Computed values

| Formula | System | Theory | Remark | Energy of the transition state less that on the clean surface, both relative to the gas [eV] |
|---|---|---|---|---|
| NH3* dissociating to NH2* + H* on Ir(111) at 2.5 Me-amd/nm² | 1.61 nm² cell, Me-amd: N,N'-dimethylacetamidinate | r²SCAN+rVV10//rev-vdW-DF2 | the same calculation in rev-vdW-DF2 missed its lab check on clean surfaces' barriers; the clean surface's cell may differ in width | 0.25 |
| elementary step Ni(CH2CHCH2)2(ads) → Ni(CH2CHCH2)(CH2CCH2)(ads) + H(ads) on SiCl-precovered (8.6 nm⁻²) δ-Ni2Si(100) with Ni termination, indexed in the b < a < c setting | 1.05 nm² cell | optB88-vdW//rev-vdW-DF2 | the same calculation in rev-vdW-DF2 missed its lab check on clean surfaces' barriers; the layer has a lower arrangement that the search missed; the surface itself rearranges; the layer rearranges into a higher form than its reference, and a lower one may exist; the barrier may be too low, as DFT didn't follow the whole path; the clean surface was searched harder than the layer; it binds differently on the clean surface | 5.90 |